| Crystal | Case | Method | Remark | net spin magnetic moment in charge state -2 [μB] | d$_{min}$(C–C) across the vacancy, q = -2 [Å] | Maximum Hirshfeld spin moment on a single atom (C), charge state -2 [μB] |
|---|---|---|---|---|---|---|
| silicon vacancy near the interface of SiO$_{2}$ with the two polar faces of 4H-SiC in model 4 | 6.4 Å from the SiO$_{2}$/4H-SiC(000$\bar{1}$) interface (C face, interface 2), on the SiC side, site bonded to 4 C | DFT-HSE06 | one site in one model | 2 | 3.29 | 0.54 |